Simulation summary

Q: What does hybrid DFT (HSE06) give for trigonal Cd1 Mg1 O3 Zn1 [P3m1] (at 5 GPa)?
A: The calculated smallest valence-to-conduction band gap at the same k-point is 1.894 eV.

Task: estimate the PBEsol+SOC result for tetragonal Ag1 Al6 Cu1 [P4/mmm].
Answer: mean density of states in a window of roughly ±0.2 eV centred on EF 0.357 states/eV per atom